Calculated properties

A primary knock-on antimony atom in gallium antimonide (space group F-43m) (individual trajectory, 144-atom cell, T = 0 K, struck atom bound to 4 Ga atoms and given 14.3 eV of kinetic energy, directed about 3° from [100] and 52° from the direction of a bonding partner, Ga atom 4.7 Å forward along the recoil axis at a lateral offset of 2.0 Å) was studied in r2SCAN molecular dynamics, where its number of surviving Ga vacancies equals 1, its number of surviving Sb vacancies equals 0.00, its number of surviving interstitials, off-site atoms and antisites equals 3, its number of atoms that replaced another atom of the same element equals 0.00 and its distance between the initial and final positions of the primary knock-on atom (PKA) equals 5.3 Å.
Within r2SCAN molecular dynamics, a primary knock-on phosphorus atom in gallium phosphide (space group F-43m) (individual trajectory, 144-atom cell, T = 0 K, struck atom bound to 4 Ga atoms and given 14.3 eV of kinetic energy, directed about 3° from [-1-1-1] and 3° from the direction of a bonding partner, Ga atom 2.4 Å forward along the recoil axis at a lateral offset of 0.1 Å) is found to have a number of surviving Ga vacancies of 1, a number of surviving P vacancies of 0.00, a number of surviving interstitials, off-site atoms and antisites of 1, a number of atoms that replaced another atom of the same element of 0.00 and a distance between the initial and final positions of the primary knock-on atom (PKA) of 0.2 Å.